Calculated properties

anti-CdCl2-type Cs2O, -1.2% biaxial strain in the (0001) plane by PBEsol -> out-of-plane strain ε_⊥ for the (0001) orientation 1.417 %
rhombohedral NiCoO2 in R-3m, +2.25% biaxial strain in the (0001) plane by PBEsol -> out-of-plane strain ε_⊥ for the (0001) orientation -1.262 %
rhombohedral In3Ga2P2As3 in R3m, +1% biaxial strain in the (0001) plane by r2SCAN -> out-of-plane strain ε_⊥ for the (0001) orientation -0.513 %
hexagonal HfZr2N3 in P-6m2, +1% biaxial strain in the (0001) plane by PBEsol -> out-of-plane strain ε_⊥ for the (0001) orientation -0.437 %
trigonal Ge4S7Se in P3m1, +3% biaxial strain in the (0001) plane by PBE+D3(BJ) -> out-of-plane strain ε_⊥ for the (0001) orientation -3.042 %
trigonal ZrSnO4 in P-3m1, -1.5% biaxial strain in the (0001) plane by PBE+D3(BJ) -> out-of-plane strain ε_⊥ for the (0001) orientation 0.994 %
trigonal Al3P2As in P3m1, -3.6% biaxial strain in the (0001) plane by PBEsol -> out-of-plane strain ε_⊥ for the (0001) orientation 2.101 %
hexagonal TiMoS4 in P-6m2, -1.5% biaxial strain in the (0001) plane by r²SCAN+D3(BJ) -> out-of-plane strain ε_⊥ for the (0001) orientation 0.570 %